Simulation summary

| Crystal | Case | Functional | Remark | Thermodynamically stable charge state with E_F at the valence band maximum of amorphous Y2O3 [e] | Stable charge state at the CBM of amorphous Y2O3 [e] |
|---|---|---|---|---|---|
| O vacancy in the vicinity of the a-SiO2/a-Y2O3 interface | site with 2 Si and 1 Y neighbors in amorphous SiO2, 1.3 Å away from interface 1 | HSE06 hybrid DFT | one site in one model; shallow levels aren't counted; includes a wider rearrangement of the stack | 2 | 0.00 |